First-principles data

With DFT-r2SCAN, we obtain for a lanthanum-on-scandium substitution (LaSc) in pyrochlore-type scandium disilicate (1-in-8 replacement) a substitution energy of 1.6 eV. With MACE-MPA-0 (machine-learned potential), we obtain for a chlorine-on-tellurium substitution (ClTe) (site 5 of 5) in La2Te5 (#11) (1-in-20 replacement) (remark: doubtful: it includes the strain energy of another functional's geometry) a substitution energy of -0.5 eV. Calculations on a mercury-on-silver substitution (HgAg) in BiAgF5 (#15) (1-in-4 replacement) with WC (remark: doubtful: it includes the strain energy of another functional's geometry) yield a substitution energy of -1.2 eV. Calculations on a gallium-on-germanium substitution (GaGe) (5-fold site) in Zn4CaGe3 (#123) (1-in-12 replacement) with DFT-PBEsol yield a substitution energy of -0.2 eV. With DFT-HSE06, we obtain for a copper-on-magnesium substitution (CuMg) (10-fold site) in Al3Mg9Ba (#12) (1-in-36 replacement) (remark: doubtful) a substitution energy of -0.1 eV. With SevenNet-l3i5+D3(BJ) (machine-learned potential), we obtain for Pb substituting for Hg in Cd2HgTe3 (Cc) (1 in 6) a substitution energy of 0.1 eV. With DFT-r2SCAN, we obtain for a cadmium-on-lead substitution (CdPb) (6-fold site) in tetragonal red lead (1-in-12 replacement) a substitution energy of 2.1 eV. With rSCAN, we obtain for a niobium-on-aluminum substitution (NbAl) in α2-trititanium aluminide (1-in-6 replacement) (remark: doubtful: it includes the strain energy of another functional's geometry) a substitution energy of 1.9 eV. Calculations on a gadolinium-on-yttrium substitution (GdY) in Ga2ScY2 (#127) (1-in-12 replacement) with DFT-PBEsol yield a substitution energy of 0.1 eV. Calculations on an iron-on-aluminum substitution (FeAl) (2-fold site) in Al9Ni2Ba (#191) (1-in-18 replacement) with DFT-PBEsol yield a substitution energy of 0.7 eV. Calculations on Hf substituting for Fe (site 2 of 2) in FeSi2 (Cmce) (1 in 16) with DFT-r2SCAN yield a substitution energy of 3.1 eV. Calculations on a selenium-on-phosphorus substitution (SeP) in MgSr3P (#221) (1-in-8 replacement) with DFT-HSE06 (remark: doubtful) yield a substitution energy of -1.3 eV. With DFT-PBEsol, we obtain for a germanium-on-silicon substitution (GeSi) in AuLuSi (#187) (1-in-8 replacement) a substitution energy of 0.1 eV. Calculations on Li substituting for Zr in ZrGeO4 (I41/a) (1 in 8) with DFT-r2SCAN yield a substitution energy of 12.9 eV. With r2SCAN+rVV10, we obtain for a niobium-on-tantalum substitution (NbTa) in IrTa (#141) (1-in-18 replacement) a substitution energy of 0.1 eV. With DFT-PBEsol, we obtain for a zirconium-on-europium substitution (ZrEu) in CuEuOSe (#129) (1-in-8 replacement) a substitution energy of -1.2 eV. Calculations on Cd substituting for Ag in AgHg2AlS4 (I-42m) (1 in 5) with DFT-r2SCAN yield a substitution energy of -0.2 eV. With DFT-PBEsol, we obtain for a titanium-on-cobalt substitution (TiCo) in B2 FeCo (#221) (1-in-16 replacement) (remark: doubtful) a substitution energy of -0.4 eV. Calculations on a lead-on-aluminum substitution (PbAl) in tetragonal AlPt3 (#127) (1-in-8 replacement) with DFT-HSE06 yield a substitution energy of 2.8 eV. Calculations on an antimony-on-tellurium substitution (SbTe) (next to 2 Ti and 1 Zr) in TiZrSe3Te (#6) (1-in-4 replacement) with TM (remark: doubtful: it includes the strain energy of another functional's geometry) yield a substitution energy of 1.1 eV. With DFT-r2SCAN, we obtain for Ag substituting for Ge (site 1 of 2) in Ge (P43212) (1 in 48) a substitution energy of 1.9 eV. With DFT-PBEsol, we obtain for an iodine-on-tellurium substitution (ITe) (site 2 of 2) in La6GeTe3S2 (#12) (1-in-9 replacement) a substitution energy of 0.4 eV. With OFR2, we obtain for Ta substituting for Zr (7-fold site) in Zr3CoSi3 (C2/m) (1 in 18) (remark: doubtful: it includes the strain energy of another functional's geometry) a substitution energy of 1.1 eV. With r2SCAN+rVV10, we obtain for an indium-on-silicon substitution (InSi) in Ge11Si (#5) (1-in-4 replacement) (remark: doubtful) a substitution energy of 0.5 eV.